DFT results

Calculations on a helium interstitial (He<sub>i</sub>) in cubic Rh in Fm-3m (under 1 bar of He, if no compound forms) with PBEsol on rescaled r²SCAN geometries (remark: not checked against measurements) yield a log₁₀ solubility of He (He/host atomic ratio) at 100 °C of -75.5, a log₁₀ solubility of He (He/host atomic ratio) at 400 °C of -44.2 and a log₁₀ solubility of He (He/host atomic ratio) at 800 °C of -29.7.
With r²SCAN+rVV10 on rescaled r²SCAN geometries, we obtain for a helium interstitial (He<sub>i</sub>) in orthorhombic NiSi in Pnma (under 1 bar of He, if no compound forms) (remark: not checked against measurements) a log₁₀ solubility of He (He/host atomic ratio) at 100 °C of -61.2, a log₁₀ solubility of He (He/host atomic ratio) at 400 °C of -37.0 and a log₁₀ solubility of He (He/host atomic ratio) at 800 °C of -25.8.
Calculations on interstitial He in RuAl in Pm-3m (under 1 bar of He, if no compound forms) with PBEsol on rescaled r²SCAN geometries (remark: not checked against measurements) yield a log₁₀ solubility of He (He/host atomic ratio) at 100 °C of -67.2, a log₁₀ solubility of He (He/host atomic ratio) at 400 °C of -39.9 and a log₁₀ solubility of He (He/host atomic ratio) at 800 °C of -27.3.
With RPBE on rescaled r²SCAN geometries, we obtain for the He–vacancy complex in cubic Ir in Fm-3m (vacancies in equilibrium, under 1 bar of He, if no compound forms) (remark: not checked against measurements) a log₁₀ solubility of He (He/host atomic ratio) at 100 °C of -49.8, a log₁₀ solubility of He (He/host atomic ratio) at 400 °C of -30.4 and a log₁₀ solubility of He (He/host atomic ratio) at 800 °C of -21.4.
Calculations on interstitial He in Mo in Im-3m (under 1 bar of He, if no compound forms) with r²SCAN+rVV10 on rescaled r²SCAN geometries (remark: not checked against measurements) yield a log₁₀ solubility of He (He/host atomic ratio) at 100 °C of -78.8, a log₁₀ solubility of He (He/host atomic ratio) at 400 °C of -46.1 and a log₁₀ solubility of He (He/host atomic ratio) at 800 °C of -30.9.
Calculations on interstitial He in TaN in P-6m2 (under 1 bar of He, if no compound forms) with RPBE on rescaled r²SCAN geometries (remark: not checked against measurements) yield a log₁₀ solubility of He (He/host atomic ratio) at 100 °C of -77.8, a log₁₀ solubility of He (He/host atomic ratio) at 400 °C of -46.3 and a log₁₀ solubility of He (He/host atomic ratio) at 800 °C of -31.7.